First-principles data

Within HSE06+SOC, ZnSiAsP (I212121, no. 24) is found to have a σ/τ at zero doping and T = 900 K of 0.00012 ×10¹⁸ per Ω m s. Within HSE06+SOC, hole-type charge carriers in BaAl4S7 (Pmn21, no. 31) is found to have a S (600 K, doping 1e+18 cm⁻³) of 678 uV/K, a S (600 K, doping 1e+19 cm⁻³) of 480 uV/K, a S (600 K, doping 1e+20 cm⁻³) of 282 uV/K and a S (600 K, doping 1e+21 cm⁻³) of 97 uV/K. PrCo2B2 (I4/mmm, no. 139) was studied in r²SCAN, where its superconducting transition temperature for μ* = 0.10 without 4f moments equals 0.15 K and its superconducting transition temperature for μ* = 0.16 without 4f moments equals 0.00 K. ScZr2N3 (Immm, no. 71) was studied in r²SCAN, where its maximum phonon energy equals 68 meV. Conduction electrons in TlPbI3 (thallium lead triiodide) (Cmcm, no. 63) was studied in HSE06+SOC, where its S (600 K, doping 1e+18 cm⁻³) equals -451 uV/K, its S (600 K, doping 1e+19 cm⁻³) equals -258 uV/K, its S (600 K, doping 1e+20 cm⁻³) equals -103 uV/K and its S (600 K, doping 1e+21 cm⁻³) equals -71 uV/K. half-Heusler LuPtSb was studied in r²SCAN, where its average phonon frequency ⟨ω⟩ equals 119 cm⁻¹, its Debye temperature from the first moment of the phonon density of states equals 228 K, its largest phonon DOS gap equals 0 cm⁻¹, its zero-point vibrational energy (ZPVE) equals 22.1 meV atom⁻¹ and its constant-volume specific heat capacity at 298 K equals 0.148 J g⁻¹ K⁻¹. Within r²SCAN, matlockite-type strontium bromide fluoride (temperature: 300 K) is found to have a κph of 2.9 W m-1 K-1, an isotope-pure lattice thermal conductivity (LTC) of 2.9 W m-1 K-1, a lattice contribution to the thermal conductivity with 100 nm grains of 2.4 W m-1 K-1, a lattice contribution to the thermal diffusivity of 1.6 mm²/s, a ρc_v of 1.78 MJ/(m³ K) and a heat-capacity-weighted anharmonic phonon linewidth as a percentage of frequency of 2.8. Within HSE06+SOC, hole-type charge carriers in melilite-type Ba2ZnGe2OS6 is found to have a S (900 K, doping 1e+18 cm⁻³) of 799 uV/K, a S (900 K, doping 1e+19 cm⁻³) of 601 uV/K, a S (900 K, doping 1e+20 cm⁻³) of 402 uV/K and a S (900 K, doping 1e+21 cm⁻³) of 204 uV/K. Within HSE06+SOC, electrons in BaBiO2Cl (Cmcm) is found to have a (S²σ/τ)_max at T = 300 K of 11 ×10¹⁰ W/(m K² s), a (S²σ/τ)_max at T = 600 K of 23 ×10¹⁰ W/(m K² s) and a (S²σ/τ)_max at T = 900 K of 32 ×10¹⁰ W/(m K² s). Na10SrSn12 (I-43m, no. 217) was studied in r²SCAN (remark: signs depend on the cell's orientation), where its e14 coefficient equals -0.16 C/m². Hole-type charge carriers in tetradymite-type Bi2Te2Se (R-3m, no. 166) was studied in HSE06+SOC, where its S (300 K, doping 1e+18 cm⁻³) equals 506 uV/K, its S (300 K, doping 1e+19 cm⁻³) equals 323 uV/K, its S (300 K, doping 1e+20 cm⁻³) equals 136 uV/K and its S (300 K, doping 1e+21 cm⁻³) equals 29 uV/K. Conduction electrons in Ga2SiSe (I-42d, no. 122) was studied in r²SCAN+SOC, where its S (300 K, doping 1e+18 cm⁻³) equals -452 uV/K, its S (300 K, doping 1e+19 cm⁻³) equals -262 uV/K, its S (300 K, doping 1e+20 cm⁻³) equals -112 uV/K and its S (300 K, doping 1e+21 cm⁻³) equals -45 uV/K.